Calculated properties

MnCo2AgN (P4/mmm, tetragonal); LDA (remark: doubtful); volume 10.5 Å³ per atom
SrMoSe4 (I41/a); r²SCAN; volume 30.0 Å³ per atom
ordered Mg0.25Cd0.25Zn0.5Te (I-42m, tetragonal); r²SCAN; volume 31.4 Å³ per atom
Fr6Te2SeS (P3); GGA-PBEsol; volume 47.3 Å³ per atom
V6Pd2CuAu (Amm2, orthorhombic); rev-vdW-DF2; volume 14.0 Å³ per atom
Ga4SnSb2Te (I-42m, tetragonal); GGA-PBEsol; volume 29.1 Å³ per atom
Ag6TeO6 (R-3); HSE (remark: doubtful: it relaxed to a cell whose proportions differ from the given one's by over 8%); volume 15.0 Å³ per atom
ordered Sn0.25Si0.75 (P-4m2, tetragonal), uniaxial strain ∥ [100]: -3%; r²SCAN; volume 23.0 Å³ per atom
SrTaO2 (C2/m, monoclinic); GGA-PBEsol; volume 12.8 Å³ per atom
Sn5GeSiC (Pm, monoclinic); PET-OMAD-S (machine-learned potential); volume 25.8 Å³ per atom
BaCaBeSb2 (Cmc21, orthorhombic), under 2 GPa pressure; r2SCANh+SOC; volume 28.7 Å³ per atom
MoRu7 (P-6m2); HSE; volume 13.5 Å³ per atom